Computed values

Q: What does r2SCAN give for volume diffusion of carbon in molybdenum (remark: this method missed its lab check)?
A: The substitutional carbon energy relative to the most stable carbon state there is 1.39 eV and the relative stability of the C interstitial (energy above the lowest-energy C state there) is 0.00 eV.